Computed values

At the DD-RSH-CAM level, interstitial Mg in 2H-MoTe2 (space group P63/mmc) (remark: a lower state may be missing; a less sure level; may be too deep; a charge may not be stable; this method missed its lab check) shows a transition level above valence band (+2/+1) of 0.79 eV, a transition level below conduction band (+2/+1) of 0.35 eV, a transition level above valence band (+1/0) of 0.98 eV and a transition level below conduction band (+1/0) of 0.16 eV.
According to dielectric-dependent range-separated hybrid r2SCAN, free-standing monolayer phosphorene with an F adatom (remark: such values missed their lab check) has a transition level above valence band (+1/0) of 0.74 eV, a transition level below conduction band (+1/0) of 1.41 eV, a transition level relative to the vacuum level (+1/0) of -5.02 eV, a transition level above valence band (0/-1) of 1.53 eV, a transition level below conduction band (0/-1) of 0.62 eV and a transition level relative to the vacuum level (0/-1) of -4.23 eV.
According to r2SCAN+rVV10 with HSE06 band edges, a F_Sb center in gallium antimonide-I (remark: an unsure finite-size correction; spin-orbit coupling matters here, and is left out) has a transition level above valence band (0/-2) of 0.43 eV and a transition level below conduction band (0/-2) of 0.45 eV.
According to DFT-HSE06, B on O's site in hexagonal La2O3 (space group P-3m1) (on the 1a site with 6 La + 6 O neighbours at a mean 2.94 Å) (remark: r2SCAN misplaces the host's 4f levels; the host's gap may be too narrow) has a transition level above valence band (-2/-3) of 4.69 eV and a transition level below conduction band (-2/-3) of 0.58 eV.
At the r2SCAN with HSE06 band edges level, a Cu_i center in sapphire (alumina) (remark: a lower state may be missing; less sure for a partly filled d or f shell; an unsure finite-size correction; the host's gap may be too narrow) shows a transition level above valence band (+3/+2) of 1.26 eV and a transition level below conduction band (+3/+2) of 6.85 eV.
At the DD-RSH-CAM level, a B_O center in bixbyite dysprosium oxide (remark: a charge may not be stable; the host's gap may be too wide; 4f levels left out) shows a transition level above valence band (+2/+1) of 5.19 eV, a transition level below conduction band (+2/+1) of 1.55 eV, a transition level above valence band (+1/0) of 5.25 eV, a transition level below conduction band (+1/0) of 1.49 eV, a transition level above valence band (0/-1) of 5.34 eV and a transition level below conduction band (0/-1) of 1.40 eV.
At the r2SCAN with HSE06 band edges level, a Ni_i center in wurtzite gallium nitride (space group P63mc, No. 186) (remark: a lower state may be missing; less sure for a partly filled d or f shell; the host's gap may be too narrow) shows a transition level above valence band (+2/+1) of 1.27 eV, a transition level below conduction band (+2/+1) of 1.95 eV, a transition level above valence band (+1/0) of 2.05 eV and a transition level below conduction band (+1/0) of 1.17 eV.
According to DFT-HSE06, oxygen interstitial (O_i) in amorphous Ga-Zn oxide with Ga:Zn = 1:5 (mean value over the sites) (remark: a learned potential made the glass; not checked against measurements, and a related check on crystals missed) has a transition level above valence band (0/-2) of 1.39 eV.
According to DFT-HSE06, substitutional Bi on the In site in freestanding InSe monolayer (remark: a charge is only barely stable; such values missed their lab check) has a transition level above valence band (+2/+1) of 0.05 eV, a transition level below conduction band (+2/+1) of 2.21 eV and a transition level relative to the vacuum level (+2/+1) of -6.38 eV.
At the HISS level, Mg on Si's site next to a vacancy of N in beta-Si3N4 (space group P63/m) (on the N site with 3 Si neighbours at a mean 1.73 Å, net spin 0 μB at charge -1 and 1 μB at charge -2) (remark: this method missed its lab check) shows a transition level above valence band (-1/-2) of 4.89 eV and a transition level below conduction band (-1/-2) of 1.74 eV.
According to rev-vdW-DF2, an adatom of Ni on free-standing monolayer 1T-HfS2 (remark: its spin or shape changed in this method; such values missed their lab check) has a transition level above valence band (+2/+1) of -0.35 eV, a transition level below conduction band (+2/+1) of 1.57 eV and a transition level relative to the vacuum level (+2/+1) of -6.86 eV.
At the DD-r2SCAN level, interstitial C in diamond-cubic Ge (space group Fd-3m) (in its lowest form at each charge) (remark: the spin is unsure) shows a transition level above valence band (+1/0) of 0.26 eV, a pressure coefficient of the transition level's height above the valence band (+1/0) of -10 meV/GPa and a pressure coefficient of the transition level's depth below the conduction band (+1/0) of 59 meV/GPa.
At the DFT-HSE06 level, a C_O center in cubic strontium titanate (remark: the host's gap is unsure) shows a transition level above valence band (+4/-2) of 2.73 eV and a transition level below conduction band (+4/-2) of 0.61 eV.
According to DD-RSH-CAM, a Mg_Ge center in cristobalite-like germanium diselenide (space group I-42d, No. 122) has a transition level above valence band (0/-2) of 1.27 eV and a transition level below conduction band (0/-2) of 1.60 eV.
At the r2SCAN with HSE06 band edges level, a Si_O center in orthorhombic ordered Hf0.5Zr0.5O2 (space group Cmmm, No. 65) (Wyckoff 4g, CN = 1 (Hf) + 2 (Zr), ⟨d⟩ = 2.10 Å) (remark: the host's gap may be too narrow; the carriers probably lie mostly on the host's atoms) shows a transition level above valence band (0/-2) of 4.18 eV and a transition level below conduction band (0/-2) of 1.12 eV.
Experimentally, SiC (6H, P63mc) has a defect level above the valence band of 0.38 eV (for Be, acceptor, Hall analysis) and a defect level above the valence band of 0.6 eV (for Be, acceptor, deep Be centres with adjacent C vacancy). According to DFT-r2SCAN, a Be_Si center in 4H-silicon carbide (space group P63mc, No. 186) (hexagonal Si site, spin moment 2 μB in charge state 0 and 1 μB in charge state -1) (remark: the spin is unsure; this method missed its lab check) has a transition level above valence band (0/-1) of 0.16 eV and a transition level below conduction band (0/-1) of 2.45 eV.